Simulation summary

Compound; System; Theory; Remark; Reaction energy for dissociation into adsorbed fragments of 3 and 2 atoms [eV]
adsorbed Ag 5-mer on O-modified Mo(110) (2×1 adlayer, θ = 1/2, threefold-coordinated sites); lowest form found, unreacted with the surface; PBEsol; "the same calculation in r2SCAN+rVV10 missed its lab check; a larger cell may hold a lower, longer shape; rests on an intact structure that is metastable against reacting with the surface"; -0.65
Ti_5 on fully CH3-terminated Si(111) (one CH3 on each top Si atom); lowest form found, unreacted with the surface; r2SCAN+rVV10; "this method missed its lab check; may include a change of the surface itself; includes a change of depth between the clusters; rests on an intact structure that is metastable against reacting with the surface"; 3.29